According to PBEsol (partly with r2SCAN force constants) + T-matrix and Boltzmann transport, C on Mg's site in MgO (space group Fm-3m) (charge +2, C relaxed off the site, no free-carrier scattering, 1e20 defects/cm³) (remark: the same calculation in r2SCAN missed its lab check on dopants that give free carriers; the defect's scattering is probably a little low) has an average inverse relaxation time for phonon-defect scattering at 2 THz of 4.9 ns⁻¹, an average inverse relaxation time for phonon-defect scattering at 3 THz of 20 ns⁻¹, an average inverse relaxation time for phonon-defect scattering at 4 THz of 48 ns⁻¹, an average inverse relaxation time for phonon-defect scattering at 6 THz of 230 ns⁻¹, an average inverse relaxation time for phonon-defect scattering at 8 THz of 250 ns⁻¹ and an average inverse relaxation time for phonon-defect scattering at 12 THz of 280 ns⁻¹.

According to ωB97M-V//ωB97X-D3(BJ), gaseous SiBr(OMe)2 (name: bromodimethoxosilicon) (remark: not checked against measurements) has a vertical IP of 7.97 eV, an adiabatic ionisation potential (AIP) of 6.53 eV, a VEA of 1.19 eV, an adiabatic electron affinity (EA_a) of 2.32 eV and an anion vertical detachment energy of 3.18 eV.

At the PBEsol level, undoped tetragonal Hf₀.₂₅Zr₀.₇₅O₂ (P42/nmc) with charge-uncompensated vacancies on 1.56% of O sites (0 GPa, Zr₂₄Hf₈O₆₃ quasirandom supercell, single configuration) (remark: not checked against measurements) shows an average ion-clamped dielectric constant ε∞ of 5.71.

According to r2SCAN+rVV10, rock salt AlN with Sc on 33.3% of the cation sites (stress-free, one quasi-random Al32Sc16N48 cell) (remark: this method missed its lab check) has a total energy difference with respect to the wurtzite phase of 47.9 meV per formula unit.

According to r2SCAN, an extra Ru atom in organosilicate glass (SiCOH) with one methyl group to each Si (Fermi level at mid-gap) (remark: not checked against measurements; the glass is a bond-switching model; a higher charge may be more stable) has a lowest-energy charge state of 0.00 e.

At the r2SCAN+rVV10 level, Fe_4 cluster on the clean Ti-terminated TiN(111) surface (lowest-energy structure found, unreacted with the surface) (remark: this method missed its lab check; the slab's magnetism may be an artefact; its magnetic state differs between methods) shows an energy gain per atom on clustering of isolated adatoms (positive if clustering is favorable) of 0.34 eV, an E/atom above the bulk metal of 0.60 eV, an average binding energy per atom of the supported cluster, free-atom reference (positive = bound) of 4.29 eV and an E_frag (2 + 2 atoms, fragments adsorbed) of 0.84 eV.

According to HSE06, the Σ5 (001) twist grain boundary in diamond-cubic C (remark: not checked against measurements) has a γGB of 4.996 J/m².

According to HISS, an H-occupied O vacancy in amorphous Ga-Zn oxide with Ga:Zn = 1:2 (remark: a learned potential made the glass; not checked against measurements) has a standard deviation of the per-H reaction energy for H uptake by the vacancy from H₂ gas across sites, charge state 0 when empty, +1 when filled, EF at the conduction band minimum of 0.29 eV and a standard deviation of the per-H reaction energy for H uptake by the vacancy from H₂ gas across sites, charge state +2 when empty, +1 when filled, EF at the conduction band minimum of 0.43 eV.

According to LAK on r2SCAN geometries, an O atom (bonded to 2 In, 1 Ga and 1 Zn at 1.82 to 2.25 Å) in a-InGaZnO₄ obtained at a quenching rate of 270 K ps⁻¹ (quenched structure 8, no defects) (remark: such values missed their lab check; a learned potential made the glass) has a ¹⁷O quadrupolar coupling constant C_Q of -3.42 MHz.

According to PBEsol, Ruddlesden-Popper Ba2ZrO4 ((001) film at 0% biaxial strain, space group P42/ncm, the ideal Ruddlesden-Popper cell's axes a ≤ b) (remark: the same calculation in r2SCAN+rVV10 missed its lab check; functionals give different space groups; r2SCAN+rVV10 missed a lab check of how strain shifts anatase's soft mode) has a soft-mode frequency (E ∥ a) of 95 cm⁻¹, a soft-mode frequency along the b axis of 95 cm⁻¹, a soft-mode frequency along the c axis of 153 cm⁻¹, a relative contribution of the soft mode to the lattice dielectric constant along a of 0.55, a soft-mode fraction of the ionic dielectric tensor component ε_ion,bb of 0.55 and a relative weight of the soft mode in the phonon part of the permittivity (E ∥ c) of 0.48.

According to rev-vdW-DF2, SiH₂OH_ads → SiHOH_ads + H_ads on silicon-terminated Mo₅Si₃(110) (remark: not checked against measurements) has an energy of reaction with all species adsorbed separately of -0.01 eV.

At the rev-vdW-DF2//r2SCAN+rVV10 level, an inhibitor layer of aniline (bound by aniline + OH* → C6H6N* + H2O) on non-crystalline SiO₂ with 4.1 surface OH groups per square nanometer (A = 1.45 nm² per cell) (remark: r2SCAN+rVV10 missed its lab check on layers' densities and losses; one patch of a glass that a learned potential made; the full layer is unfavourable at 200 °C and 100 Pa; the slab has a lower form; this layer may not form) shows a ΔE per molecule added, θ = 2.8 → 3.4 nm⁻² of 0.29 eV and a ΔE per molecule added, θ = 3.4 → 4.1 nm⁻² of 0.76 eV.

According to scalar-relativistic ωB97M-V, the isolated neutral He–Be diatomic system (ΔE = E_pair − ΣE_atom, lowest electronic state identified) (remark: not checked against measurements) has a potential energy of interaction with the atoms 0.6 Å apart of 24.88 eV, a potential energy of interaction with the atoms 0.7 Å apart of 15.17 eV, a potential energy of interaction with the atoms 0.8 Å apart of 9.623 eV, a potential energy of interaction with the atoms 0.9 Å apart of 6.415 eV, a potential energy of interaction with the atoms 1 Å apart of 4.528 eV and a potential energy of interaction with the atoms 1.1 Å apart of 3.383 eV.

According to PBEsol on r2SCAN geometries, an Rh atom dissolved interstitially in amorphous W₃₉Si₂₃N₃₈ (initial guess: largest voids, structure relaxed, mean across sites) (remark: not checked against measurements; a learned potential made the glass; the glass settled further at some sites) has a formation energy in the Rh-rich limit (bulk Rh reference) of -0.41 eV.

According to scalar-relativistic r2SCAN, an isolated pair of neutral N and Ca atoms (lowest electronic state found) has a highest occupied molecular orbital (HOMO) energy at r = 0.9 Å of -2.10 eV, a highest occupied molecular orbital (HOMO) energy at r = 1 Å of -1.85 eV, a highest occupied molecular orbital (HOMO) energy at r = 1.1 Å of -2.36 eV, a highest occupied molecular orbital (HOMO) energy at r = 1.2 Å of -2.77 eV, a highest occupied molecular orbital (HOMO) energy at r = 1.3 Å of -3.13 eV and a highest occupied molecular orbital (HOMO) energy at r = 1.4 Å of -3.49 eV.

At the HSE06 (relaxed in HSE06) + transition-state theory with r2SCAN prefactors level, missing oxygen atom in amorphous In-Ga-Zn oxide with In, Ga and Zn in the atomic ratio 2:1:3 (162-atom model no. 3) (remark: a learned potential made the glass; not checked against measurements; a lower path may be missing) shows a log₁₀(D / cm² s⁻¹) in charge state +2 at 100 °C of -19.9, a log₁₀(D / cm² s⁻¹) in charge state +2 at 200 °C of -15.8, a log₁₀(D / cm² s⁻¹) in charge state +2 at 300 °C of -13.2 and a log₁₀(D / cm² s⁻¹) in charge state +2 at 400 °C of -11.4.

At the ωB97M-V//r2SCAN+rVV10 level, the reaction Al* + 3 F* + 3 SiBr4(g) → Al vacancy + AlBr3(g) + 3 SiFBr3(g) at a top Al atom (originally bonded to 4 F and 2 O) on glassy AlOF (1.39 nm² cell of a rebuilt version of the surface) (remark: r2SCAN+rVV10 missed its lab check on which materials etch; one site of one small amorphous model) shows a total reaction energy per atom removed of 4.45 eV.

According to transition-state theory on optB88-vdW//r2SCAN+rVV10, the reaction [C4H9S]* + Ru(EtCp)2 → EtCp* + [C4H9S]Ru(EtCp) (Ru(EtCp)2 = bis(ethylcyclopentadienyl)ruthenium) at a full inhibitor layer of butanethiol (bound by BuSH → C4H9S* + ½ H2; 5.9 per nm²), less one molecule per cell, on clean Mo(110) (lateral cell area 1.54 nm², under 10 Pa of gas) (remark: not checked against measurements; a structure isn't fully relaxed; from a constrained structure, not a true saddle; the final products' energy is unknown; with estimated vibrations) has a log10(net TOF / s⁻¹) at 150 °C, without competing reactions of -51.3, a log10(net TOF / s⁻¹) at 250 °C, without competing reactions of -41.8 and a log10(net TOF / s⁻¹) at 350 °C, without competing reactions of -35.3.

At the r2SCAN-D4//ωB97X-D3(BJ) level, the formation of the CO⁺/Ru(CO)₂(N₂)⁻ ion pair in electron collisions with free Ru(CO)₃(N₂) molecules (remark: not checked against measurements) shows a 0 K thermochemical threshold energy of 13.93 eV.

At the RPBE on rescaled rev-vdW-DF2 geometries level, stepped Rh(211) with one Rh atom at a depth of 2.2 Å replaced by O (structural relaxation displaces oxygen from the site) (remark: the same calculation in rev-vdW-DF2 missed its lab check on pure metals; metastable, as the impurity lies over 1 eV lower away from the site) shows an energy to replace one rhodium atom with oxygen, using gaseous H₂O minus H₂ as the source and solid rhodium as the sink of 3.63 eV and an E_seg (vs. equivalent site 4.5 Å deep, negative when this site is preferred) of -0.24 eV.

At the ωB97M-V without VV10//ωB97X-D3(BJ) level, gaseous RuCp(allyl) (name: (allyl)(cyclopentadienyl)ruthenium) shows a net dipole moment of 0.29 D.

At the ωB97X-D3(BJ) level, the encounter complex for gas-phase conversion of MoF₆ and AlI₃ into MoF₅I and AlFI₂ by ligand exchange (singlet spin state) shows an Al–F separation for the bond created by the reaction of 1.96 Å and an aluminum-fluorine bond order from Mayer analysis for the bond that the reaction forms of 0.34.

According to scalar-relativistic r2SCAN, an isolated pair of neutral Ne and Fe atoms (lowest electronic state found) has an energy difference ΔE between the second-lowest and lowest electronic configurations found at a separation of 1.1 Å of 0.30 eV, an energy difference ΔE between the second-lowest and lowest electronic configurations found at a separation of 1.2 Å of 0.04 eV, an energy difference ΔE between the second-lowest and lowest electronic configurations found at a separation of 1.3 Å of 0.13 eV, an energy difference ΔE between the second-lowest and lowest electronic configurations found at a separation of 1.4 Å of 0.44 eV, an energy difference ΔE between the second-lowest and lowest electronic configurations found at a separation of 1.5 Å of 0.55 eV and an energy difference ΔE between the second-lowest and lowest electronic configurations found at a separation of 1.6 Å of 0.42 eV.

At the optB88-vdW//rev-vdW-DF2 level, the CH₂C_ad → CH₂_ad + Cad step on the Si-terminated IrSi(011) slab (bulk cell with b < a < c) (remark: not checked against measurements) shows an energy of reaction with all species adsorbed separately of 1.29 eV.